[r2SCAN+rVV10] O vacancy in the near-interface region of amorphous SiO2 on a single MoS2 layer, 2-coordinated site (all Si) in amorphous SiO2, 2.7 Å away from interface 1 (remark: one site in one model; one charge is only metastable; the same calculation in HSE06 missed its lab check): (+1/0) charge transition level above the VBM of monolayer MoS2 = -0.43 eV
[TASK] O DB with two Al back bonds near the amorphous Al2O3/monolayer MoS2 interface, distance from interface 2 into the amorphous Al2O3: 2.0 Å (remark: one site in one model; the same calculation in HSE06 missed its lab check): (0/-1) charge transition level above the VBM of monolayer MoS2 = 0.21 eV
[HISS] O vacancy in the near-interface region of amorphous HfO2 on a single MoS2 layer, 3-coordinated site (all Hf) in amorphous HfO2, 4.2 Å away from interface 1 (remark: one site in one model; one charge is only metastable; the same calculation in HSE06 missed its lab check): (+1/0) charge transition level above the VBM of monolayer MoS2 = 2.91 eV